According to r²SCAN, a (100) slab of L10-ordered GaMn has an electron work function of 3.99 eV. At the r²SCAN level, a (11-23) slab of Ir3OsY2 (R-3m, No. 166) shows an electron work function of 3.95 eV. At the r²SCAN level, a (110) slab of Fe2ScTa (Fm-3m, No. 225) shows an electron work function of 4.08 eV. According to r²SCAN, a (0001) slab of C6Ga3Hf10Tl2 (P-6m2, No. 187) has an electron work function of 4.39 eV.